First-principles data

PBE+D3(BJ) run on SnPtS2Se2 (space group Pm, no. 6), Sb substituting for Se (next to 2 Pt and 1 Sn), substituted fraction x = 1/8 finished: unit cell dimension a = 5.178 Å, unit-cell edge length b = 3.775 Å, c-axis lattice parameter = 6.477 Å, average bond length at the dopant site (3 nearest neighbors) = 2.725 Å, ΔV/V (per-atom volumes) = -1.131 %
DFT-LDA run on Al2TeSe (space group P63mc, no. 186) finished: calculated largest spacing between adjacent energy levels near the Fermi level = 0.870 eV, calculated occupied-unoccupied gap = 0.870 eV
PET-OMAD-S (machine-learned potential) run on Sn4Ge10SiC (space group Pm, no. 6) finished: cell volume per atom = 23.5 A^3/atom
DFT (PBEsol) run on LaSbTe (space group P4/nmm), (100) surface, 6.5 Å film (remark: doubtful) finished: near-Fermi-level density of states (DOS, window half-width ≈ 0.2 eV) = 0.871 states/eV per atom
PBE+D3(BJ) run on sodium lithium sulfide (Na3LiS4) (space group P-6m2, no. 187), (11-20) surface plane, d_slab = 10.8 Å (remark: doubtful: it includes the strain energy of another functional's geometry) finished: E_surf = 0.54 J/m^2
PET-OMat-S+D3(BJ) (machine-learned potential) run on thortveitite (Sc2Si2O7) (space group C2/m, no. 12), (110) surface plane, d_slab = 10.2 Å finished: E_surf = 1.09 J/m^2
HSE06+D3(BJ) run on willemite-II Si3N4 (space group I-43d), Ga substituting for Si, 8.33% Ga (remark: doubtful) finished: M_tot per cell = 0.209 μ_B, max. atomic spin moment ms = 0.019 μ_B
DFT-LDA run on Hf2S2SeTe (space group Pm), sheet, 2 layers finished: near-Fermi-level density of states (DOS, window half-width ≈ 0.2 eV) = 0.116 states/eV per atom